We ran transition-state theory on r2SCAN+rVV10 with PBEsol's prefactor on a single Mo adatom at a close-packed step, with Ni in every second site of its edge, of Mo(110) (remark: this method missed its lab check on barriers; the adatom is metastable, as it's lower once it enters or rearranges the surface; the slab's magnetism may be an artefact; the added element's arrangement is assumed; the prefactor is assumed, and may be tenfold off) and found that its hopping rate per path for step descent at 25 °C is 0.0053 s⁻¹, its hopping rate per path for step descent at 100 °C is 4.6 s⁻¹, its hopping rate per path for step descent at 250 °C is 10000 s⁻¹ and its hopping rate per path for step descent at 400 °C is 720000 s⁻¹.
We ran transition-state theory on PBEsol with r2SCAN+rVV10's prefactor on a single Cr adatom at a close-packed step of Ag(100) (remark: the same calculation in r2SCAN+rVV10 missed its lab check on barriers) and found that its hopping rate per path for step descent at 25 °C is 0.28 s⁻¹, its hopping rate per path for step descent at 100 °C is 120 s⁻¹, its hopping rate per path for step descent at 250 °C is 120000 s⁻¹ and its hopping rate per path for step descent at 400 °C is 5.8e+06 s⁻¹.
We ran transition-state theory on PBEsol with r2SCAN+rVV10's prefactor on an isolated Ir adatom at the A step of stepped Re(0001) (square microfacet) (remark: the same calculation in r2SCAN+rVV10 missed its lab check on barriers) and found that its hopping rate per path for step descent at 25 °C is 4.6e-06 s⁻¹, its hopping rate per path for step descent at 100 °C is 0.017 s⁻¹, its hopping rate per path for step descent at 250 °C is 200 s⁻¹ and its hopping rate per path for step descent at 400 °C is 37000 s⁻¹.
We ran transition-state theory on PBEsol with r2SCAN+rVV10's prefactor on Mo/Ir(111) (single adatom, B step, triangular microfacet) (remark: the same calculation in r2SCAN+rVV10 missed its lab check on barriers; the adatom is metastable, as it's lower once it enters or rearranges the surface) and found that its hopping rate per path for step descent at 25 °C is 23 s⁻¹, its hopping rate per path for step descent at 100 °C is 4200 s⁻¹, its hopping rate per path for step descent at 250 °C is 1.5e+06 s⁻¹ and its hopping rate per path for step descent at 400 °C is 4e+07 s⁻¹.
We ran transition-state theory on r2SCAN+rVV10 on an isolated Mn adatom at the A step of stepped Zn(0001) (square microfacet) (remark: this method missed its lab check on barriers; the adatom is metastable, as it's lower once it enters or rearranges the surface; only a scale, as the barrier is under 3 kT) and found that its hopping rate per path for step descent at 400 °C is 5.8e+11 s⁻¹.
When an isolated Pt adatom at the A step of stepped Pd(111) (square microfacet) is calculated with transition-state theory on PBEsol (remark: the same calculation in r2SCAN+rVV10 missed its lab check on barriers; the adatom is metastable, as it's lower once it enters or rearranges the surface), the hopping rate per path for step descent at 25 °C is 0.60 s⁻¹, the hopping rate per path for step descent at 100 °C is 190 s⁻¹, the hopping rate per path for step descent at 250 °C is 140000 s⁻¹ and the hopping rate per path for step descent at 400 °C is 5.2e+06 s⁻¹.